When phosphorus-site oxygen in indium phosphide (InP) (charge state q = 0, spin S = 1/2) is calculated with DFT (PBEsol), the distance from O to In (the 4 nearest In) is 2.31 Å and the stretching force constant between O and In (the 4 nearest In) is 2.4 eV/Å².